Simulation summary

At the PBEsol ΔSCF on r2SCAN+rVV10 geometries level, a surface Ru atom (bonded to 9 Ru, and to Cl of the adsorbate; 1.2 Å below the adsorbate-free surface's top heavy atom; one of 3 alike) beside intact adsorbed TiCl4 on (2×2)-O_hcp/Ru(0001) at θ_O = 0.25 (coverage 0.99 per nm²) (remark: its lab check passed, but had no case like this; partly dissociated, with a bond stretched by over 18%; at best metastable, as a reacted form is lower; a bond of the surface opens) shows a core-level Ru 3d5/2 binding energy (from the Fermi level, calibrated to one measured line) of 279.78 eV and a core-level Ru 3d5/2 binding-energy shift (relative to the substrate's own line) of -0.22 eV.